Calculated properties

PBE0-D3(BJ) on r2SCAN+rVV10 geometries predicts that the reaction Si-O + HF → Si-F + H-O of one molecule with one Si-O bond in vitreous La2Si2O7 (at one 1.6 Å bond picked as typical, with the attacked Si bonded to 4 O, and the leaving O to 1 Si and 2 La at angles of 124° and 134° to the bond) (remark: the same calculation in r2SCAN+rVV10 missed its lab check on reaction energies; a learned potential made the glass; other bonds change too; the search is unsure in glasses with a metal; the molecule splits at another bond first) has an energy change on reaction, starting from the free gas and the gas-free glass (negative when favoured) of -0.23 eV.
HSE06 at r2SCAN's lattice gives Al on Ga's site next to a vacancy of Ga in wurtzite GaN (space group P63mc) (charge -3, C1 symmetry, local vibrational mode: the 3rd highest of 5 found about its light atoms, in a phonon gap) (remark: its lab check passed, but had no case like this) a harmonic frequency ω of 462 cm^-1.
r²SCAN predicts that bcc Mo Σ5 (210)[001] symmetrical tilt grain boundary with Bi impurity (substituting for Mo 0.3 Å from the boundary plane, one solute atom per 0.89 nm²) (remark: this method missed its lab check) has an E_seg relative to a substitutional site in bulk Mo (negative if bound) of -0.88 eV.
RPBE-D3//r2SCAN+rVV10 predicts that H2Se on clean monoclinic ZrO2(-111) (coverage 0.75 per nm², reacted: split into SeH (on Zr) and H (on O), 1 Se-H bond opened) (remark: not checked against measurements; other products may be lower) has a reactive chemisorption energy, gas-phase reference (negative = exothermic) of -1.28 eV.
RPBE on rescaled rev-vdW-DF2 geometries predicts that outward hopping of F at the Si termination of NiSi2(111) (the most weakly bound atom of an adsorbed layer of 5.9 F atoms/nm² (3 per cell), with the others left on the surface, from its most stable site up to 2.58 Å deep to that on the surface) (remark: not checked against measurements; a whole plane shifted sideways, so it may depend on the slab's size; the saddle leads to a state with another adatom moved) has an energy barrier for the entire pathway, neglecting zero-point vibrational energy of 0.87 eV.
r2SCAN+rVV10 gives a C atom (in a molecule with no bond to the surface; bonded to H, 2 C and Ru; one of 5 alike) of intact adsorbed (2,4-dimethylpentadienyl)(ethylcyclopentadienyl)ruthenium on hydroxylated α-Al2O3(0001) slab carrying 15.3 bridging OH groups per square nanometer of surface (coverage 0.73 per nm²) a r(C-H) of 1.08 angstrom, a d(C–C) of 1.43 angstrom, a r(C-Ru) of 2.19 angstrom and a height above the topmost non-hydrogen atom of the adsorbate-free surface of 4.5 angstrom.
ωB97X-D3(BJ) predicts that gaseous W(CH3)4(NH2)2 has a molecular dipole moment of 1.79 D.
HSE06+rVV10 on r2SCAN+rVV10 geometries gives Nb adatom on a free-standing 1T-SnS2 monolayer containing a single top-layer S vacancy (where it lands from above, in a periodic sheet of 47 atoms) an E_HOMO − E_vac (atom side) of -6.03 eV and a LUMO energy relative to the vacuum level on the atom's side of -4.88 eV.
B3LYP-D4/C-PCM predicts that the first intermediate in the aqueous cleavage of the Si-N bond of SiF3-NHSi(NH2)3 (a cluster model of silicon nitride) by water (3 further explicit waters, in pure water, associative path; at this point: adduct) has an interatomic distance r(Si-N) for the bond to the departing group of 1.719 angstrom, a Si-O bond length (entering group) of 1.830 angstrom and a new bond–leaving group bond angle of 91 degrees.
rev-vdW-DF2 predicts that the elementary step CH2CNCCH2* → CH2CNCCH* + H* at the Co/Si-terminated (110) surface of CoSi2 (remark: this method missed its lab check) has a forward activation barrier from the adsorbed reactant of 0.89 eV.
r2SCAN+rVV10 predicts that one H2 molecule in vitreous Y2O3 (at one cell's lowest site, centred 1.78 Å from the nearest atom of the undisturbed glass, closest contact H to O 1.99 Å, at rest) (remark: a learned potential made the glass; bonds of the glass change; for the intact gas, which may also react with the glass; counted from a lower form of the glass) has a molecular Bader charge of -0.06 e, a bond length r of the molecule of 0.767 angstrom, a largest single-atom displacement of the glass network of 1.15 angstrom and a strain energy stored in the glass of 0.05 eV.
r2SCAN+rVV10 gives wurtzite Al0.75Sc0.25N with Ca on 4.17% of the cation sites and O on 4.17% of the anion sites (stress-free, one quasi-random Al34Sc12Ca2N46O2 cell, lowest unconstrained path found for polarization reversal in 48 formula units) a transition-state volume per cation of 23.08 Å^3, a c/a at the transition state of 1.523 and a theoretical bandgap (at the transition state) of 3.29 eV.
ωB97M-V/C-PCM//B3LYP-D4 with no outer waters and a literature proton hydration energy predicts that [Ta(C3H2O4)(C3H3O4)(OH)2(H2O)] = [Ta(C3H2O4)(C3H3O4)(OH)3]⁻ + H⁺ in aqueous solution (ligand, in any protonation state: malonate) (remark: the same calculation in ωB97M-V/SMD missed its lab check) has a pKa (25 °C) of -7.0.
LDA gives orthorhombic Pca21 ZrO2 in which Al atoms clustered next to one another take 12.5% of the metal sites and 3.12% of the O atoms are removed to balance the charge (stress-free, Zr28Al4O62 cell) (remark: not checked against measurements) a lattice parameter a of 5.172 angstrom, a b-axis lattice constant of 4.967 angstrom and a unit-cell dimension along the c axis of 4.996 angstrom.
RPBE gives a lone W adatom on two epitaxial Cu monolayers strained to the in-plane lattice of the underlying Rh(111) (remark: the same calculation in r2SCAN+rVV10 missed its lab check on metal adatoms; the adatom is metastable, as it's lower once it enters or rearranges the surface; it's partly embedded in the top layer; the program warned about an electronic state; functionals disagree on its spin; the added element's arrangement is assumed) an adsorption energy relative to the free atom (negative = bound) of -2.722 eV.
PBE0-D3(BJ)/SMD//B3LYP-D4 gives the oxidation of the germanium model compound GeH2(GeH3)–GeH3 at its Ge–Ge bond by the HO2⁻ anion in water (2 further explicit waters, etchant at 1 mol/L, one-step oxidation) (remark: this method missed its lab check) a reactant-complex free energy at 25 °C, referenced to the free reactants of 27.0 kJ mol⁻¹, a Gibbs energy of the transition state relative to the separated reactants (2 Ge-O bonds form, Ge-Ge breaks, O-O breaks and H transfer, 25 °C) of 109.8 kJ mol⁻¹ and a relative free energy of the product complex (PC) at 25 °C, with the sum of the isolated reactants set to zero of -305.4 kJ mol⁻¹.
r2SCAN+rVV10 predicts that an O atom (in C11H10Co2O5; bonded to C; O-C 1.14 Å) of the adsorbed product of the step CCTBA → CO* + C11H10Co2O5* (CCTBA dissociates at its Co-C bond) on pristine cobalt (0001) substrate (coverage 1.19 per nm²) (remark: the product may have lower forms) has a height above the topmost non-hydrogen atom of the adsorbate-free surface of 4.3 angstrom.
HSE06 predicts that a Sc–Si defect pair (Sc_Hf–Si_Hf) in monoclinic hafnium dioxide (charge -2, spin 1/2, about C1 symmetry, nucleus: Hf with 7 O at 2.03 to 2.25 Å, 3.44 Å from the atom with the most spin) has a site spin magnetisation (Voronoi-cell integration) of 0.009 electrons, a PAW-sphere p spin population of the atom of 0.001 electrons and a N_d↑ − N_d↓ in the atom's PAW sphere of 0.010 electrons.
ωB97M-V//ωB97X-D3(BJ) gives the gas-phase formation of CuH and GeH3Cl from CuCl and GeH4 via ligand exchange (remark: not checked against measurements) a 298 K reaction enthalpy of 54.8 kJ mol⁻¹, a free enthalpy of reaction Δ_rG at 100 °C and 1 bar of 52.7 kJ mol⁻¹, a free enthalpy of reaction Δ_rG at 200 °C and 1 bar of 52.1 kJ mol⁻¹, a free enthalpy of reaction Δ_rG at 300 °C and 1 bar of 51.3 kJ mol⁻¹ and a free enthalpy of reaction Δ_rG at 400 °C and 1 bar of 50.5 kJ mol⁻¹.
optB88-vdW//rev-vdW-DF2 gives the reaction Sc(cyclo[C(CH2)CHCHCHCH])* → Sc* + cyclo[C(CH2)CHCHCHCH]* on Sc/Si-terminated ScSi(010) (axes c < a < b) (remark: the same calculation in rev-vdW-DF2 missed its lab check) a forward activation barrier from the adsorbed reactant of 1.49 eV.
PW6B95-D3(BJ)//ωB97X-D3(BJ) predicts that the reactant complex of the gas-phase ligand exchange Ir(acac)(cod) + BCl3 → Ir(cod)Cl + BCl2OC(CH3)(CHC(CH3)(O)) (singlet; acac: acetylacetonate, cod: 1,5-cyclooctadiene) (remark: not checked against measurements) has a relative enthalpy at 298 K (vs. separated reactants) of -26.3 kJ mol⁻¹.
HSE06 predicts that interstitial O near the interface of amorphous HfO2 on amorphous Al2O3 (0.9 Å into the amorphous Al2O3 from interface 2, bonded to 2 O at charge +2, bonded to 2 Al + 2 Hf at charge -2) (remark: one site in one model; the defect moves or rebonds away from this site; not converged with the cell's size; this method missed its lab check; includes rebonding) has an offset ΔQ of the potential energy minima in the configuration coordinate diagram, 0/-2 of 9.0 amu^½ Å.
r²SCAN gives an O atom (bonded to 3 In and 1 Ga at 1.89 to 2.33 Å) in non-crystalline In-Ga oxide of metal composition In:Ga = 3:1 (defect-free, quenched sample 7) (remark: such values missed their lab check; a learned potential made the glass) a ¹⁷O NMR quadrupolar coupling parameter C_Q of -3.22 MHz and a η (EFG) of 0.65.
rev-vdW-DF2 gives the dissociation of adsorbed SiH3CH3 into adsorbed CH3 and SiH3 on the Co/Si-terminated CoSi(100) surface bearing 1.3 N,N'-diisopropylacetamidinate (iPr-amd) per nm² (1.56 nm² cell, iPr-amd: N,N'-diisopropylacetamidinate) (remark: this method missed its lab check on clean surfaces' barriers; it may split as it lands; the barrier may be too high, as the path starts above the reactants' lowest state) a forward activation barrier from the adsorbed reactant of 1.01 eV.